First-principles data

Q: What does HSE06 on r2SCAN geometries give for an O atom (bonded to 2 Ga and 1 Zn; 3.81 Å from the defect) at an O vacancy (charge +2; the missing O was bonded to 1 In, 1 Ga and 1 Zn; nearest metals In at 2.5 Å, Zn at 2.7 Å, Ga at 2.8 Å, Zn at 3.0 Å and In at 3.1 Å) in low-density a-InGaZnO4 (ρ = 5.24 g/cm³) (remark: such values missed their lab check; a learned potential made the glass)?
A: The ¹⁷O QCC (C_Q) is 5.01 MHz.

Task: estimate the r²SCAN result for an O atom (bonded to 1 In, 2 Ga and 1 Zn; to 2 Ga and 1 Zn without the defect; 3.22 Å from the defect) at an O vacancy holding two H (charge +2; as one H on metal and a hydroxyl; the missing O was bonded to 2 Ga and 1 Zn; nearest metals Ga at 1.8 Å, Ga at 1.9 Å, Zn at 2.1 Å, Ga at 2.5 Å and Ga at 3.7 Å) in amorphous In-Ga-Zn oxide (In:Ga:Zn = 2:1:1) (remark: such values missed their lab check; a learned potential made the glass).
Answer: ¹⁷O QCC (C_Q) -3.59 MHz and η_Q 0.06

Q: What does r²SCAN give for an O atom (bonded to 3 In; 2.96 Å from the defect) at an O vacancy holding one H (charge -1; as H on metal; the missing O was bonded to 3 In and 1 Ga; nearest metals Ga at 1.3 Å, In at 1.7 Å, In at 2.6 Å, In at 2.6 Å and In at 3.7 Å) in amorphous In-Ga-O with In:Ga = 3:1 (remark: such values missed their lab check; a learned potential made the glass; metals trap two of the electrons, and in HSE06 such forms are almost never as stable as charge +1)?
A: The ¹⁷O QCC (C_Q) is 4.77 MHz and the η_Q is 0.25.

Q: What does r²SCAN give for an O atom (bonded to 3 Ga at 1.85 to 1.86 Å) in Ga2O3 (amorphous) (melt-quench model no. 4, without defects) (remark: such values missed their lab check; a learned potential made the glass)?
A: The ¹⁷O QCC (C_Q) is 5.86 MHz and the η_Q is 0.43.